First-principles data

Formula, Symmetry, Theory, E_coh per atom [eV atom⁻¹], Density of states at the Fermi energy [per eV per atom]
W₅O₁₂F₂, "Cmmm, no. 65", r2SCAN, 6.26, 0.192